Calculated properties

Compound  Space group  Case  Functional  Remark  Result
unsupported (111) nanosheet comprising 3 cationic layers of orthorhombic Pca21-HfO$_{2}$  -  polar axis c, with 4 H2O taken up on each face per 45 Å² cell  HSE06 on r2SCAN+rVV10 geometries  the same calculation in r2SCAN+rVV10 missed its lab check; includes the effect of the field from its faces' net charge  [E(slab + n H$_{2}$O) − E(bare slab) − n E(H$_{2}$O)]/n -1.009 eV
Ga vacancy with extra H near the interface of a-Al$_{2}$O$_{3}$ deposited on a-InGa$_{3}$Zn$_{2}$O$_{8}$  -  2.2 Å into the amorphous InGa3Zn2O8 from interface 1  HSE  one site in one model; includes a wider rearrangement of the stack; the defect moves or rebonds away from this site; not checked against measurements  binding energy of H relative to a free H atom (positive if bound), charge state -1 before and after binding 3.86 eV
gaseous InH  -  name: indium monohydride  ωB97M-V without VV10//ωB97X-D3(BJ)  not checked against measurements  static isotropic electronic polarizability α$_{iso}$ 7.65 Å³
the gas-phase dissociation Zr(OMe)3 → Zr(OMe)2 + OCH3  -  -  r2SCAN-D4//ωB97X-D3(BJ)  not checked against measurements; a ground state's spin is unsure  BDE at 0 K 5.03 eV
H-covered Si(001)-2×1  -  reaction Cl(g) + H* → HCl(g) (abstraction by a radical) at a surface Ge atom next to Ge, 2.36 nm² cell  HSE06-D3(BJ)//r2SCAN+rVV10  r2SCAN+rVV10 missed its lab check on barriers; no saddle was found  energetic span δE, max(E$_{j}$ − E$_{i}$) with state j after state i, desorption included 0.26 eV
wurtzite Al0.67Sc0.33N with Ge on 18.8% of the cation sites and compensating vacancies on 6.25% of the cation sites  -  stress-free, one quasi-random Al20Sc16Ge9N48 cell  r²SCAN  the same calculation in r2SCAN+rVV10 missed its lab check  ion-clamped dielectric constant perpendicular to c 5.25; electronic dielectric constant along [0001] 5.41
adlayer of PhMe on Mo(110)  -  1.75 nm² cell  optB88-vdW//rev-vdW-DF2  not checked against measurements  average adsorption energy per adsorbate at a coverage of 0.6 nm⁻² (negative if bound) -2.48 eV; average adsorption energy per adsorbate at a coverage of 1.1 nm⁻² (negative if bound) -2.45 eV; average adsorption energy per adsorbate at a coverage of 1.7 nm⁻² (negative if bound) -2.38 eV; average adsorption energy per adsorbate at a coverage of 2.3 nm⁻² (negative if bound) -2.26 eV
Gd/Ta co-substituted rutile TiO$_{2}$ (1 Gd and 1 Ta per 8 f.u., each replacing one Ti)  -  lowest arrangement found, stress-free, space group P1, the ideal rutile cell's axes a ≤ b, single domain at 0 K and fixed strain  r2SCAN+rVV10 with PBEsol's Born charges and ε∞  this method missed its lab check; the cell is polar, so this may be a frozen ferroelectric's response; undoped rutile TiO2 comes out much too soft  smallest principal static dielectric constant ε$_{s}$,min 85.6; middle eigenvalue of the static dielectric tensor 95.2; maximum static dielectric eigenvalue ε$_{max}$ 122
SiCl$_{2}$ adsorbed on a bare NiSi(010) slab, Pnma convention with the shortest lattice constant along b  -  coverage 0.89 per nm², intact  r2SCAN+rVV10  the thin slab distorts; the surface is metastable, as it has a lower form; at best metastable, as a reacted form is lower in r2SCAN+rVV10  shortest bond from adsorbate Cl to surface Ni 2.47 angstrom; shortest bond from adsorbed Si to substrate Si 2.32 angstrom; maximum adsorption-induced Si–Cl bond length change 0.070 angstrom
Ru(0001) (clean surface)  -  surface Ru atom (bonded to H and 9 Ru, and to C of the adsorbate; level with the adsorbate-free surface's top heavy atom; one of 4 alike) beside intact adsorbed Pt(MeCp)Me3, coverage 0.99 per nm²  RPBE ΔSCF on r2SCAN+rVV10 geometries  its lab check passed, but had no case like this; partly dissociated, with a bond stretched by over 18%; at best metastable, as a reacted form is lower  ruthenium 3d5/2 electron binding energy below the Fermi level after calibration against a single experimental peak 279.81 eV; ruthenium 3d5/2 core-electron binding energy shift (ΔCEBE) from the same level in the substrate -0.19 eV
InAs (F-43m) with Zn on 3.7% of the In sites (6.6×10²⁰ cm⁻³)  -  periodic array of neutral dopants, at the undoped r2SCAN+rVV10 lattice  r²SCAN  the same calculation in HSE06 missed its lab check  change in conductivity effective mass on including SOC (pristine host, rigid-band model, same hole density) 23 %
amorphous In-Ga-Zn oxide (In:Ga:Zn = 1:3:2)  -  Zn atom (bonded to 5 O at 1.88 to 2.29 Å), defect-free, quenched sample 2  r²SCAN  such values missed their lab check; a learned potential made the glass  ⁶⁷Zn quadrupole coupling C_Q (eQV_zz/h) -26.2 MHz; EFG tensor asymmetry 0.86
a-In-Ga-O (cation ratio In:Ga = 1:2)  -  O atom (bonded to 2 In and 1 Ga at 1.84 to 2.21 Å) (the higher in coupling of 2 such), defect-free, quenched sample 2  LAK on r2SCAN geometries  such values missed their lab check; a learned potential made the glass  ¹⁷O quadrupole coupling constant (C_Q) 4.82 MHz
bare (101) surface of anatase TiO$_{2}$  -  ordered monolayer of the thiol C4H10S (R-SH → RS* + H*, R = butyl, H* on a surface anion), 5.17 molecules per nm², 2 per cell  optB88-vdW on rev-vdW-DF2 geometries  not checked against measurements; protons moved, so the layer isn't quite the equation's product  average reaction energy per adsorbate (uncoated surface and gas as reference, negative = favourable) -1.21 eV
AlAu  P2$_{1}$/m  V$_\text{Al}$, site of multiplicity 2 and symmetry m, lowest such form found, cell with β = 92°  RPBE + dilute-defect thermodynamics with r2SCAN vibrations  the same calculation in r2SCAN missed its lab check on diffusion in compounds  log10 of the equilibrium defect concentration per lattice site at 400 °C in the stoichiometric crystal -4.8; log10 of the equilibrium defect site fraction (per lattice site) at 400 °C, 0.2 at.% Al excess -6.0; log10 of the equilibrium defect site fraction (per lattice site) at 400 °C, 0.2 at.% Au excess -2.7
F-covered TiN(100) at a coverage of 2.8 F atoms/nm², starting from the clean surface  -  0.71 nm² cell  r2SCAN+rVV10  from a provisional projection  mean ICOHP in the starting surface of the titanium–nitrogen back bonds that remain intact, surface Ti subsequently bonded to 1 added F -3.52 eV; average Ti-N back-bond ICOHP after surface modification (unbroken bonds, surface Ti with 1 added F) -2.97 eV
paratellurite (TeO$_{2}$)  -  Na$_\text{i}$, with the pure elements as reservoirs  r2SCAN with HSE06 band edges  a lower state may be missing; not checked against measurements  formation energy (E$_{F}$ = E$_{g}$/2) -1.01 eV; most stable charge state with the Fermi level at midgap 1 e
a-SiO$_{2}$ slab with 4.1 surface OH per nm²  -  tricarbonyl(trimethylenemethane)ruthenium adsorbed on a full inhibitor layer of tris(dimethylamino)(methyl)silane (bound by SiMe(NMe2)3 + H* → SiC5H15N2* + C2H7N; 1.4 per nm²), less one molecule per cell,, 1.45 nm² cell, gas at 10 Pa  transition-state theory on rev-vdW-DF2//r2SCAN+rVV10  not checked against measurements; one patch of a glass that a learned potential made; the slab has a lower form; with estimated vibrations  log10 θ$_{eq}$ of the intact molecule at 250 °C, neglecting reactions -7.8
CdTe  F-43m  interstitial Cu at the coherent twin boundary on (111), a rotation twin, charge +1  HSE06 on r2SCAN geometries  not checked against measurements  minimum segregation energy over sites in the planar fault, for the side of the polar fault on which the defect has the lower energy, negative if bound to the fault -0.013 eV
polar orthorhombic (Pca21) ZrO2 with La on 3.12% of the cation sites, Ga on 3.12% of the cation sites and compensating vacancies on 1.56% of the O sites  -  stress-free, one quasi-random Zr30LaGaO63 cell, lowest unconstrained path found for polarization reversal in 32 formula units  r2SCAN+rVV10  -  transition-state cell volume normalized per cation site 34.28 Å³; calculated energy gap (at the transition state) 4.05 eV
isolated neutral Br–Zr atom pair  -  lowest electronic state found  scalar-relativistic r2SCAN  -  HOMO energy at 1.3 Å -3.16 eV; HOMO energy at 1.4 Å -3.36 eV; HOMO energy at 1.5 Å -3.48 eV; HOMO energy at 1.6 Å -3.34 eV; HOMO energy at 1.8 Å -3.35 eV; HOMO energy at 2 Å -3.52 eV
a-Si$_{3}$N$_{4}$ (NH$_{2}$: 4.3 nm⁻², NH: 4.3 nm⁻²) after Mo(cht)(CO)$_{3}$(g) → Mo(cht)(CO)$_{2}$(ads) + CO(g)  -  reaction Mo(cht)(CO)2* + H2 → MoH(cht)(CO)2* + H* (with that H on an atom that held the fragment), 1.16 nm² cell  r2SCAN+rVV10  not checked against measurements; its edge-sharing tetrahedra may be unusually reactive; one patch of a glass that a learned potential made; other bonds change too; the reference surface relaxed to a lower form; the slab has a lower form  adsorbed-product state energy with respect to the isolated reactants 0.46 eV
CH$_{3}$NHCH$_{2}$* → CH$_{3}$NHCH* + H* on Co(0001)  -  -  harmonic transition-state theory on rev-vdW-DF2  this method missed its lab check on barriers  log10(k$_{1}$/s⁻¹), forward step, T = 200 °C 9.2; log10(k$_{1}$/s⁻¹), forward step, T = 300 °C 9.9; log10(k$_{1}$/s⁻¹), forward step, T = 400 °C 10.4; log10 of the backward rate constant in site⁻¹ s⁻¹ at 300 °C and unit coverages 8.2
bare α-Al2O3(0001)  -  ordered monolayer of the amine C10H6F17N (R-NH2 → RNH2*, R = 1H,1H,2H,2H-perfluorodecyl), 2.04 molecules per nm², 2 per cell  BEEF-vdW on rev-vdW-DF2 geometries  this kind of calculation missed its lab check; such changes were mostly too negative  work function shift ΔΦ on coating (vacuum-level step, excluding band bending) -0.85 eV